- Li$_{7}$O$_{2}$Cl$_{3}$ in I4/mmm: r²SCAN conduction-band effective mass 0.59 mₑ
- SrCaPt$_{2}$Ga in Imm2: HSE Debye temperature Θ$_{D}$ from the average sound velocity 237.4 K
- BiSeBr in P2$_{1}$/m: HSE06+D3 lowest optical-branch frequency at the BZ center (negative for an imaginary mode) 37.57 1/cm
- CaMg$_{5}$P$_{4}$ in P$\bar{3}$m1: PET-OMAD-S (machine-learned potential) Voigt–Reuss–Hill shear modulus 33.23 GPa, Young's modulus (Voigt–Reuss–Hill average) 83.81 GPa, elastic tensor component C$_{11}$ 112.2 GPa, elastic tensor component C$_{12}$ 49.15 GPa, elastic tensor component C$_{13}$ 29.77 GPa, elastic tensor component C$_{33}$ 91.47 GPa
- MnCdZnO$_{3}$ in P$\bar{3}$m1: LDA (remark: not the ground state) net spin moment 0.83 μB per atom
- MgCd$_{2}$HgTe$_{4}$ in Pm, under an applied pressure of 6 GPa: HSE (remark: without LO-TO splitting) highest Γ-point phonon frequency 299 1/cm
- NaAlSe$_{2}$ in C2, [010] axis strained uniaxially by -1.2%: r²SCAN longest Al–X distance (X = first-shell neighbor) 2.405 angstrom, average Poisson strain 0.187 %
- SrCa$_{3}$SiGeO$_{8}$ in C2: r²SCAN conduction-band effective mass 0.45 mₑ